First-principles data

A dilute Sn impurity in YCuAl (space group P-62m) was studied in DFT (r2SCAN) (remark: it replaces Al), where its solution energy E_sol at solute saturation equals 0.47 eV and its ΔV equals 5.2 Å³ per solute atom.